F1 Hf1 N1 (space group R-3m) was studied in HISS+SOC, where its calculated energy gap equals 4.19 eV.

Fr2MgZnI6 (space group P-3m1) was studied in r2SCAN+SOC, where its formation energy equals -1.39 eV atom⁻¹.

Within HSE06 hybrid DFT, ordered LiAl0.5In0.5Se2 (space group I-4) is found to have a CBM effective mass of 0.28 m0.

LaAuInGa2 (space group Imm2) was studied in r2SCAN meta-GGA, where its resistivity ρ at 300 K equals 24.9 μΩ·cm.

Cl2 I4 Rb2 Zr1 (space group C2/m) was studied in HSE06 hybrid DFT, where its a-axis length equals 13.21 Å, its lattice constant b equals 8.268 Å, its unit-cell edge length c equals 6.773 Å, its theoretical density equals 3.841 g/cm3, its mean nearest-neighbor separation equals 2.877 Å and its cell angle beta (conventional cell) equals 100.6 degrees.

Within DFT (PBEsol), Ga2 Ti3 (space group R-3m) is found to have a mean atomic volume of 15.6 Å³ per atom.

Within r2SCAN+D3(BJ), Ba2 O4 Pd1 (space group Cmmm) is found to have a min. optical phonon freq. at Γ (imag. as negative) of 67.26 cm^-1.

CaZrBi2 (space group R-3m) (+2.4% uniaxial strain along [1-100], other dimensions held) was studied in r2SCAN+SOC, where its mean density of states in a window of roughly ±0.2 eV centred on E_F equals 0.266 states/eV per atom and its Fermi velocity averaged over the Fermi surface equals 5.019 10⁵ m/s.